Computed values

[r2SCAN] Au3La2Si [Fmmm, No. 69]: Si 3p orbital occupancy per atom = 3.2, centre of gravity of the occupied Si 3p states with respect to the Fermi energy = -2.53 eV
[r2SCAN] SrAg4F12 [Im-3m]: Ag 4d orbital occupancy per atom = 9.1, centre of gravity of the occupied Ag 4d states with respect to the Fermi energy = -3.26 eV, F 2p orbital occupancy per atom = 5.6, centre of gravity of the occupied F 2p states with respect to the Fermi energy = -3.48 eV
[r2SCAN] Ga4Zr8CN3 [P-3m1, No. 164]: Zr 4d orbital occupancy per atom = 2.8, centre of gravity of the occupied Zr 4d states with respect to the Fermi energy = -2.75 eV, Ga 4s orbital occupancy per atom = 1.2, centre of gravity of the occupied Ga 4s states with respect to the Fermi energy = -6.08 eV, Ga 4p orbital occupancy per atom = 2.2, centre of gravity of the occupied Ga 4p states with respect to the Fermi energy = -2.27 eV
[r2SCAN] AuSc3Si3 [Pnma, No. 62]: Sc 3d orbital occupancy per atom = 2.0, centre of gravity of the occupied Sc 3d states with respect to the Fermi energy = -2.11 eV, Au 5d orbital occupancy per atom = 9.5, centre of gravity of the occupied Au 5d states with respect to the Fermi energy = -6.10 eV, Si 3p orbital occupancy per atom = 3.2, centre of gravity of the occupied Si 3p states with respect to the Fermi energy = -3.68 eV
[r2SCAN] ZrNa6O5 [I4mm, No. 107]: Zr 4d orbital occupancy per atom = 1.9, barycentre of the filled part of the Zr 4d band referenced to the valence band edge E_v = -2.40 eV, O 2p orbital occupancy per atom = 5.2, barycentre of the filled part of the O 2p band referenced to the valence band edge E_v = -1.42 eV
[r2SCAN] Cr2BiRbO8 [Pnna, No. 52]: Rb 4p orbital occupancy per atom = 6.0, barycentre of the filled part of the Rb 4p band referenced to the valence band edge E_v = -7.98 eV, Bi 6s orbital occupancy per atom = 1.7, barycentre of the filled part of the Bi 6s band referenced to the valence band edge E_v = -7.49 eV, Bi 6p orbital occupancy per atom = 1.1, barycentre of the filled part of the Bi 6p band referenced to the valence band edge E_v = -3.72 eV
[r2SCAN] Ni9Al2Sn [P4/mmm]: Ni 3d orbital occupancy per atom = 8.9, centre of gravity of the occupied Ni 3d states with respect to the Fermi energy = -1.99 eV, Al 3p orbital occupancy per atom = 2.4, centre of gravity of the occupied Al 3p states with respect to the Fermi energy = -4.32 eV, Sn 5s orbital occupancy per atom = 1.5, centre of gravity of the occupied Sn 5s states with respect to the Fermi energy = -8.55 eV
[r2SCAN] Zn5K2As4 [Cmcm, No. 63]: As 4p orbital occupancy per atom = 4.7, barycentre of the filled part of the As 4p band referenced to the valence band edge E_v = -2.64 eV